Calculated properties

formula  symmetry  case  theory  remark  C_Q(⁹¹Zr) [MHz]  spin-up minus spin-down electron count in the atom's Voronoi cell [electrons]
HfZrO4 (HZO)  Pc, #7  tantalum substitutional on hafnium next to a scandium substitutional on hafnium, polar orthorhombic phase, Hf and Zr in alternate (001) planes, charge +1, spin 1/2, about C1 symmetry, nucleus: Zr with 7 O at 2.02 to 2.27 Å, 2.27 Å from the atom with the most spin  r2SCAN on HSE06 geometries  -  -32.5  -0.009
monoclinic zirconia  P2_1/c, #14  germanium substitutional on zirconium next to a germanium substitutional on zirconium, charge -1, spin 1/2, about C1 symmetry, nucleus: Zr with 7 O at 2.05 to 2.27 Å, 3.64 Å from the atom with the most spin  DD-PBE0 on HSE06 geometries  this charge is never the stable one  -20.3  0.009